First-principles data

Calculations on Pd15Pt (P-6m2, #187) with PBEsol+SOC yield a density of states within about 0.4 eV of the Fermi level of 1.866 states/eV per atom. With rev-vdW-DF2, we obtain for AsBi2In6Ti15 (Fmmm, #69) a density of states within about 0.4 eV of the Fermi level of 0.948 states/eV per atom. With DFT (LDA), we obtain for CrAu2 (I4/mmm) (+2.4% uniaxial strain along [001], other dimensions held) a density of states within about 0.4 eV of the Fermi level of 0.734 states/eV per atom, a largest spin moment on one atom of 3.309 μB, an orbital moment of the most magnetic element of -0.045 μB, an energy relative to the unstrained cell of 6.983 meV/atom and a uniaxial stress, positive in tension of 5.892 GPa. Calculations on MgPd2Zn (P4/mmm) (P4/mmm order with 33% unlike pairs) with r2SCAN+SOC (remark: doubtful: the k-mesh, or the interpolation on it, may be too coarse) yield a density of states within about 0.4 eV of the Fermi level of 0.331 states/eV per atom. Calculations on BaCaCo2O8 (C2, #5) (in the unit cell of BaCaIr2O8) with DFT-PBEsol yield a density of states within about 0.4 eV of the Fermi level of 0.814 states/eV per atom, a spin polarisation near the Fermi level of -0.40 % and a largest spin moment on one atom of 1.199 μB. With DFT-PBEsol, we obtain for CGe4La4NSc4 (Cmmm, #65) (uniaxial strain ∥ [100]: +2.4%, transverse dimensions constant) a density of states within about 0.4 eV of the Fermi level of 0.509 states/eV per atom, an energy relative to the unstrained cell of 7.098 meV/atom and a uniaxial stress, positive in tension of 4.381 GPa. Calculations on C18H12N2Se2 (P-1, #2) (at p = 2 GPa) with rVV10 yield a density of states within about 0.4 eV of the Fermi level of 0.056 states/eV per atom. Calculations on NbMoRu2Co2 (Cm) with DFT (LDA) yield a density of states within about 0.4 eV of the Fermi level of 1.091 states/eV per atom.